First-principles data

ordered CdS$_{0.4}$Se$_{0.6}$ in No. 119, (100) face, 4.2 Å film | SCAN+rVV10 | electron affinity 3.78 eV
barium zinc oxide in No. 33, (010) face, 3.7 Å film | GGA-PBEsol | electron affinity 1.41 eV
Rb$_{2}$AgVSe$_{4}$ in No. 70, (100) face, 7.4 Å film | r²SCAN+rVV10 | electron affinity 4.07 eV
tetragonal calcium dichloride, (101) face, 3.5 Å film | r²SCAN+D3(BJ) | electron affinity 1.83 eV
WSTe in No. 51, 2D slab, 1 layer | TASK | electron affinity 3.32 eV
Sr$_{2}$AlGeP in No. 11, (010) face, 16.9 Å film | HSE06 | electron affinity 2.84 eV
EuH2 in Pnma, (010) surface, 3.6 Å film | r²SCAN | electron affinity 2.00 eV
NaMoF6 in Fm-3m, (001) surface, 4.2 Å film | SOGGA | electron affinity 5.01 eV